Task: estimate the GGA-PBE result for CoAuSn8 in C222.
Answer: compression modulus 54 GPa

Task: estimate the GGA-PBE result for layered perovskite Sr2TiO4 (under 4 GPa).
Answer: compression modulus 144 GPa

Task: estimate the SevenNet-l3i5 (machine-learned potential) result for orthorhombic TiCr2Ge6 in #21.
Answer: compression modulus 119 GPa

Task: estimate the PET-OMat-S (machine-learned potential) result for Y2Sc2GaN5 in R3m.
Answer: compression modulus 174 GPa

Task: estimate the GGA-PBE result for orthorhombic RuNiSi2 in #31.
Answer: compression modulus 194 GPa

Task: estimate the PET-MAD-S 1.6+D3(BJ) (machine-learned potential) result for trigonal MgZn3S4 in #156.
Answer: compression modulus 73 GPa

Task: estimate the PBE+D3(BJ) result for fcc Ba.
Answer: compression modulus 8 GPa
Measurements on Ba (bcc, Im-3m) find a bulk modulus of 10.3 GPa.

Q: What does SevenNet-0 (machine-learned potential) give for orthorhombic MgCdHF3 in #63?
A: The compression modulus is 64 GPa.

Q: What does PET-OMAD-S+D3(BJ) (machine-learned potential) give for trigonal W4S7Te in #156?
A: The compression modulus is 80 GPa.

Task: estimate the MACE-MPA-0 (machine-learned potential) result for trigonal V2NbC3 in #164.
Answer: compression modulus 322 GPa

Task: estimate the PET-MAD-S 1.6 (machine-learned potential) result for wurtzite SiGe in P63mc.
Answer: compression modulus 80 GPa

Task: estimate the GGA-PBEsol result for cubic TaZn2 in #227.
Answer: compression modulus 179 GPa